{"formula": "an adlayer of chd on Ru(0001)", "case": "1.59 nm² cell, chd: 1,3-cyclohexadiene", "xc": "optB88-vdW//rev-vdW-DF2", "remark": "not checked against measurements", "mean adsorption energy per adsorbate (negative if bound) (0.6 per nm²) [eV]": -2.33, "mean adsorption energy per adsorbate (negative if bound) (1.3 per nm²) [eV]": -2.21, "mean adsorption energy per adsorbate (negative if bound) (1.9 per nm²) [eV]": -2.13, "mean adsorption energy per adsorbate (negative if bound) (2.5 per nm²) [eV]": -2.09, "mean adsorption energy per adsorbate (negative if bound) (4.4 per nm²) [eV]": -0.97}